[DFT-HSE06] Ba₅Hf₄O₁₃ in I4/mmm, uniaxial strain ε = -1% along [001]: calculated band gap Eg = 5.11 eV
[DFT (LDA)] AlTaSe₄ in P2/m: calculated band gap Eg = 0.00 eV
[DFT-HSE06] Al₂Si₂S₅O in Cm: calculated band gap Eg = 2.89 eV
[PBEsol+U] La₄PtO₈ in Cmmm: calculated band gap Eg = 1.86 eV